Simulation summary

At the Boltzmann equation in PET-OMat, on a structure that the potential relaxed and DFT didn't level, wolframite-type manganese(II) molybdate (space group P2/c, no. 13) (temperature: 300) (remark: without scattering by spins) shows an isotropic average of the lattice thermal conductivity κ_l at 300 K from MLP-based BTE calculations of 4.01 W m⁻¹ K⁻¹, a BTE-calculated κ_latt in the direction of easiest heat flow at 300 K (ML interatomic potential) of 6.03 W m⁻¹ K⁻¹, a MLIP-BTE phonon thermal conductivity at 300 K, minimised over all directions of 2.40 W m⁻¹ K⁻¹, a ratio of maximum to minimum directional lattice thermal conductivity at 300 K from the Boltzmann transport equation with a machine learning interatomic potential of 2.51, a κ_L,avg (300 K, isotopically pure, BTE, MLIP) of 4.03 W m⁻¹ K⁻¹ and an a-axis lattice thermal conductivity at 300 K (BTE, machine-learned potential) of 3.60 W m⁻¹ K⁻¹. At the Boltzmann equation in PET-MAD, on a structure that the potential relaxed and DFT didn't level, ZrTe4 (space group P4/mcc) (temperature: 300, grain: 50) (remark: without scattering by electrons; metallic, and in good metals electrons carry most of the heat; the lattice part leaves out scattering by electrons, so may be too high) shows an isotropic average of the lattice thermal conductivity κ_l at 300 K from MLP-based BTE calculations of 4.25 W m⁻¹ K⁻¹, a BTE-calculated κ_latt in the direction of easiest heat flow at 300 K (ML interatomic potential) of 5.84 W m⁻¹ K⁻¹, a MLIP-BTE phonon thermal conductivity at 300 K, minimised over all directions of 3.46 W m⁻¹ K⁻¹, a ratio of maximum to minimum directional lattice thermal conductivity at 300 K from the Boltzmann transport equation with a machine learning interatomic potential of 1.69, a κ_L,avg (300 K, isotopically pure, BTE, MLIP) of 4.32 W m⁻¹ K⁻¹ and an a-axis lattice thermal conductivity at 300 K (BTE, machine-learned potential) of 3.46 W m⁻¹ K⁻¹.